r2SCAN meta-GGA gives B2O4Pb in P2/c a shear modulus of 25 GPa and a Young's modulus of 65 GPa.

r²SCAN+rVV10 predicts that AlSi2Te3Zr3 in Pmmn has a shear modulus of 47 GPa and a Young's modulus of 117 GPa.

r2SCAN meta-GGA gives Mo2NOs2 in P6_3/mmc a shear modulus of 208 GPa and a Young's modulus of 527 GPa.

r²SCAN+rVV10 predicts that Cd4ZnBe3S8 in Pc has a shear modulus of 31 GPa and a Young's modulus of 82 GPa.